GGA-PBEsol gives trigonal ZrSi₇C₈ (P3m1) a conduction-band effective mass of 0.93 m_e.

revPBE predicts that orthorhombic TlBiBr₄ (Cmmm) has a conduction-band effective mass of 0.39 m_e.

PBE+U gives orthorhombic ordered PbZr₀.₅Ti₀.₅O₃ (Amm2) a conduction-band effective mass of 0.31 m_e.

PW91 gives β-Si3N4 (P63/m) (+2% biaxial strain in the (10-10) plane) a conduction-band effective mass of 0.50 m_e. In the lab, Si3N4 (amorphous) shows an electron mass of 0.5 m_e (film, approximate value).